Calculated properties

GaAl2In2P3S3 in Pmm2 by TASK → calculated band gap 2.3 eV